DFT results

- Mg₂Nb₂O₇ [C2/m]: r2SCANh energy of formation -2.95 eV/atom
- AgTaO3 [R-3], (0001) surface: r2SCAN surface energy 0.41 J/m2
- Ni7Ga2O10 [P21/m]: r2SCAN+U net moment 0.05 μB/atom
- NiZn2 [P-3m1], (01-11) surface: RPBE (remark: relaxed again to a volume 8% larger than its try's) adsorption energy of O by RPBE 0.27 eV, adsorption energy of CO by RPBE -1.43 eV, adsorption energy of O less that of CO by RPBE 1.70 eV
- BiAsO₄ [P2₁/m]: a calculation of effective masses (r2SCAN on HSE06's structure, without spin-orbit coupling) density-of-states mass of the electrons 3.38 mₑ, density-of-states mass of the holes 2.14 mₑ, mean hole mass 1.08 mₑ, electrons' least distance to the next band, among the states near their edge 0.00 eV, electron mass in the lightest direction 0.66 mₑ, electron mass in the heaviest direction 1.45 mₑ
- ThCr2Si2-type SrCo2Si2 [I4/mmm], (105) surface, no spin: PBEsol work function 3.04 eV
- Cu16Hg8Si7PoTe32 [P-42m]: HSEsol volume 27.7 Å³/atom
- NaYCrTcO₆ [P2₁]: HSE06 (remark: the magnetic order is undecided) net moment 0.10 μB/atom